{"formula": "vacancy of O at the head-to-tail 90° domain wall on (011) in polar orthorhombic (Pca21) HfO2", "case": "a twin that exchanges b and c, by the operation (a,c,b), charge 0, defect at (0.25, 0.75, 0.25) of the non-polar parent's cell, O site 3-fold in one domain and 4-fold in the other, one defect per 74 Å² of wall, wall moving with oxygen staying in its cation tetrahedron", "xc": "r²SCAN+rVV10", "remark": "not checked against measurements", "total barrier to moving the same area of domain wall with no defect present [eV]": 0.069}
{"formula": "Ti in place of Ga at the 180° domain wall on (21-30) in wurtzite GaN", "case": "an IDB* with a kink every 2½ cells, whose step moves those kinks, charge +1, one defect per 87 Å² of wall", "xc": "PBEsol on r²SCAN+rVV10 geometries", "remark": "not checked against measurements", "total barrier to moving the same area of domain wall with no defect present [eV]": 1.095}
{"formula": "Ta_Hf at the 180° domain wall on (100) in polar orthorhombic HfO2 (space group Pca2_1)", "case": "tetragonal order reversed, polar layers in registry, q = +1 e, defect site (0, 0, 0) referred to the non-polar parent cell, 1 defect / 51 Å² of wall, O-through-cation-plane wall motion", "xc": "LDA on r²SCAN+rVV10 geometries", "remark": "not checked against measurements", "total barrier to moving the same area of domain wall with no defect present [eV]": 0.124}
{"formula": "Al_Zr at the 180° domain wall on (100) in polar orthorhombic ZrO2 (space group Pca2_1)", "case": "same tetragonal distortion in both domains, no polar-layer offset, q = -1, defect at nonpolar parent coordinates (0, 0, 0), 51 Å² of DW per defect, DW motion without O leaving its cation tetrahedron", "xc": "r²SCAN+rVV10", "remark": "not checked against measurements; depends on the cell's width", "total barrier to moving the same area of domain wall with no defect present [eV]": 0.171}
{"formula": "substitutional Al on the Hf site paired with one oxygen vacancy at the head-to-tail 90° (011) domain wall in Pca2₁ HfO2", "case": "a twin that exchanges b and c, by the operation (a,c,b), charge +1, defect at (0.5, 0, 0.5) and (0.25, -0.25, 0.75) of the non-polar parent's cell, 3-fold O site, one defect per 74 Å² of wall, wall moving with oxygen staying in its cation tetrahedron", "xc": "PBEsol on r²SCAN+rVV10 geometries", "remark": "not checked against measurements", "total barrier to moving the same area of domain wall with no defect present [eV]": 0.079}